Simulation summary

α-cristobalite SiO2(101) with 4.9 Q³ silanols/nm², C atom (in C4H9AlO; bonded to 2 H and Al) of the adsorbed product of the step O-AlMe(OiPr)* + H → O-Al(OiPr)(CH2)* + H2 (earlier: AlMe2(OiPr) monomer binds at O-H and loses Me as CH4), coverage 0.61 per nm² by PBEsol ΔSCF on r²SCAN+rVV10 geometries (remark: not checked against measurements; the product may have lower forms; about the mean of a spin-split line) => C 1s photoelectron binding-energy shift ΔE_b, taking C bonded to 3 H and Al in gaseous Me2Al(O-i-Pr) as zero 0.44 eV